r²SCAN run on CoPtAl2 in R3 (remark: doubtful: it includes the strain energy of another functional's geometry) finished: relative energy vs. P21 ordering = 50.56 meV atom⁻¹